Simulation summary

At the r2SCAN meta-GGA level, tetragonal PtZnO₂(102) (P4̄m2) shows a surface energy per unit area of 1.38 J/m².
According to r2SCAN+rVV10, LiBaN (Pca21) has a calculated band gap of 0.94 eV.
At the strained cells' stresses (r2SCAN) level, tetragonal GaGeSbO₆ (P4₂nm) (temperature: 300, bands: hse06, carriers: electrons, doping: 19) shows a longitudinal modulus used as AMSET input of 394 GPa.
According to r2SCAN meta-GGA, MnSiP5 (C2/m) has a high-frequency dielectric constant ε∞ of 16.63, a lowest optical phonon frequency of 158 1/cm, a frequency of the highest optical mode at the Γ point (LO–TO splitting included) of 535 1/cm, a largest principal refractive index of 4.12 and a ⟨Z*⟩(Mn) of -7.20 e.